Calculations on CaZrN2 in P4/nmm with DFT-LDA yield an E_form of -1.67 eV atom⁻¹. With WC, we obtain for V3Mg2O8 in No. 12 a net magnetic moment μ of 0.08 μB/atom. Calculations on WGe in No. 129 with rVV10 yield an electronic DOS in a window of about ±0.2 eV centered on the Fermi energy of 0.196 states/eV per atom and an average Fermi velocity of 4.371 10⁵ m/s. Calculations on Cs2Mg2KTlTe4 in Cm with N12 yield a hole effective mass m_h* harmonically averaged over directions of 0.748 m₀. With rMS-RPBEl, we obtain for CrAuSe4 in P2/m (spins up-up-down) a theoretical bandgap energy of 0.21 eV. With HSE, we obtain for tetragonal perovskite potassium metaniobate (remark: doubtful) a hole effective mass m_h* harmonically averaged over directions of 1.417 m₀. With rev-vdW-DF2, we obtain for Fe13CoIr2 in P4/mmm a net magnetic moment μ of 2.17 μB/atom. With HSE, we obtain for Ca4Sr2SeTe5 in No. 12 an atomic volume of 33.0 A^3/atom. Calculations on Pb3Cd2Se5 in R-3m with BLYP (remark: doubtful: it includes the strain energy of another functional's geometry) yield an E_form of -0.57 eV atom⁻¹. With r²SCAN, we obtain for YIn3AlN5 in Imm2 (on the lattice of ScIn3AlN5) a polycrystalline shear wave velocity of 2.633 km/s and an elastic Debye temperature θ_D of 365.8 K. Calculations on SrCaZr2O6 in I-42m with r²SCAN yield a CBM effective mass of 0.88 m₀. Calculations on FeZr2Hf4As2 in No. 38 with SevenNet-0 (machine-learned potential) yield an E_form of -0.64 eV atom⁻¹.